Computed values

amorphous oxide of In and Zn in the atomic ratio 1:2, In atom (bonded to 5 O; to 6 O without the defect; 3.77 Å from the defect) at interstitial H (charge -1; as a hydroxyl; nearest metals Zn at 2.2 Å, Zn at 2.4 Å, Zn at 2.5 Å, In at 2.7 Å and In at 2.7 Å)
functional: DFT-r2SCAN
remark: such values missed their lab check, which had only other elements; a learned potential made the glass; metals trap two of the electrons, and in HSE06 such forms are almost never as stable as charge +1; includes a lasting rearrangement of the glass
quadrupole coupling C_Q of ¹¹⁵In: 200 MHz
field-gradient asymmetry η: 0.41

Zn_Hf near the a-HfO₂/a-InGaZnO₄ interface, a-HfO₂ side, 2.6 Å from interface 2, site with 6 O nearest neighbors
functional: HISS
remark: one site in one model; the glass itself may hold the carrier; includes a wider rearrangement of the stack; involves a charge at which the stack's own anions bond to each other; not converged with the cell's size; the same calculation in HSE06 missed its lab check
transition level above valence band of amorphous InGaZnO4 (+2/+1): 0.91 eV

amorphous oxide of In and Zn in the atomic ratio 2:1, metal atom (of those within 4 Å) whose 1s level changes most at an O vacancy (charge +2)
functional: HSE06 on r2SCAN geometries
remark: such values missed their lab check, which had only other elements; a learned potential made the glass; some sites aren't minima in HSE06; some sites include a lasting rearrangement of the glass
size of the quadrupole coupling C_Q of ¹¹⁵In (mean over 24 sites where that is In): 265 MHz
size of the quadrupole coupling C_Q of ¹¹⁵In (lowest of 24 sites where that is In): 145 MHz
size of the quadrupole coupling C_Q of ¹¹⁵In (highest of 24 sites where that is In): 443 MHz
scatter (1σ) of the size of the quadrupole coupling C_Q of ¹¹⁵In (over 24 sites where that is In): 75 MHz
size of the quadrupole coupling C_Q of ¹¹⁵In (mean over the 5 sites where it's bonded to 4 O): 250 MHz
size of the quadrupole coupling C_Q of ¹¹⁵In (mean over the 16 sites where it's bonded to 5 O): 280 MHz

wet-chemical oxidation of the Si-Si bond in the silicon model cluster SiH₃-SiH₃ by aqueous H₂O₂, multistep oxidation in 1 M etchant with 6 extra explicit solvent waters
functional: LC-ωPBE-D3(BJ)/SMD//B3LYP-D4
remark: this method missed its lab check; the change with temperature is unreliable
log10 of the Eyring rate per bond in s⁻¹ (80 °C, 1 mol/L of etchant): -11.1

aqueous-phase Si–O bond scission by H₃PO₄ + H₃O⁺ in the SiO₂ model cluster Si(OSiH₃)₂(OH)-OH, extra explicit H2O: 3, etchant: 1 mol/L, preassociated, mechanism: associative
functional: LC-ωPBE-D3(BJ)/SMD//B3LYP-D4
remark: this method missed its lab check; the change with temperature is unreliable
log10 of the Eyring rate per bond in s⁻¹ (80 °C, 1 mol/L of preassociated etchant): 0.9
log10 of the Eyring rate per bond in s⁻¹ (160 °C, 1 mol/L of preassociated etchant): 1.1

the reaction Ni(CO)4(g) + 4 O3(g) → Ni(s) + 4 CO2(g) + 4 O2(g)
functional: CCSD(T) with measured sublimation enthalpies
reaction enthalpy at 298 K: -15.90 eV

clean TiN(100) surface, C atom (bonded to H, 2 C and Ru; one of 5 alike) of intact adsorbed (benzene)(1,3-cyclohexadiene)ruthenium, surface coverage 0.86 nm⁻²
functional: r2SCAN ΔSCF on r2SCAN+rVV10 geometries
remark: not checked against measurements; partly dissociated, with a bond stretched by over 18%
core-level C 1s binding-energy shift (relative to C bonded to H, 2 C and Ru in gaseous Ru(C6H6)(chd), a weighted mean over 9 such atoms, after adding the adsorbate-free surface's work function): -2.53 eV
initial-state part of the C 1s shift (relative to C bonded to H, 2 C and Ru in gaseous Ru(C6H6)(chd), a weighted mean over 9 such atoms, after adding the adsorbate-free surface's work function): -0.34 eV
final-state (screening) part of the C 1s shift (relative to C bonded to H, 2 C and Ru in gaseous Ru(C6H6)(chd), a weighted mean over 9 such atoms, after adding the adsorbate-free surface's work function): -2.19 eV

substitutional Ti on the S site in freestanding 1T-HfS₂ monolayer
functional: DFT-HSE06
remark: depends on the cell's size; the same atoms are lower as another defect; a lower bound, as the guest's own compounds aren't counted; not checked against measurements
formation energy when neutral (Hf-rich, with Ti from hcp Ti): 1.95 eV
formation energy when neutral (S-rich, with Ti from hcp Ti): 4.61 eV